Calculated properties

Crystal & Symmetry & Case & Theory & Remark & Result & measured \\
\hline
MgZnSn2O6 & R3 & +1% biaxial strain in the (11-20) plane & DFT (PBE) & - & lattice constant c 14.45 Å; density 5.870 g/cm³; mean distance to the nearest neighbour 2.062 Å; shortest distance from Zn to its first shell of neighbours 2.052 Å; longest distance from Zn to its first shell of neighbours 2.071 Å; strain normal to the (11-20) plane -0.752 % & - \\
PbFCl-type neodymium oxide chloride & - & uniaxial [100] strain of +1% & DFT (PBEsol) & - & lattice constant c 6.668 Å; density 6.171 g/cm³; mean distance to the nearest neighbour 2.545 Å; shortest distance from Cl to its first shell of neighbours 3.049 Å; longest distance from Cl to its first shell of neighbours 3.996 Å; mean transverse strain -0.304 % & unstrained NdOCl (PbFCl type, P4/nmm): a = 4.018, c = 6.782 Å \\
TiGaCl6 & R3 & - & rVV10 & doubtful & lattice constant c 17.17 Å & - \\
beta-trisilicon tetranitride & P6$_{3}$/m, #176 & -1% (10$\bar{1}$0) biaxial strain & DFT (PBEsol) & - & lattice constant c 2.882 Å; density 3.217 g/cm³; mean distance to the nearest neighbour 1.729 Å; shortest distance from N to its first shell of neighbours 1.728 Å; longest distance from N to its first shell of neighbours 1.740 Å; strain normal to the (10-10) plane 0.742 % & unstrained Si3N4 (β, P63/m): a = 7.59, c = 2.9 Å, density 3.1 g/cm³ (ceramic, hot-pressed) \\